1. AlInNa2O12Si4 [C2, No. 5]: PBE0 (remark: doubtful: it includes the strain energy of another functional's geometry) E_mix (ref. NaInSi2O6 and NaAlSi2O6, both C2/c) 10.83 meV per atom